Formula & Symmetry & Theory & Elastic stiffness constant C44 [GPa] & Poisson's ratio from the Hill-averaged bulk and shear moduli & Longitudinal acoustic velocity (polycrystalline average) [km/s] & Polycrystalline transverse sound velocity [km/s] & Debye temperature (elastic) [K] \\
\hline
Hg2 Mg1 S1 Te2 & P3m1, #156 & PET-OMat-S (machine-learned potential) & 11.97 & 0.334 & 3.020 & 1.509 & 158.5 \\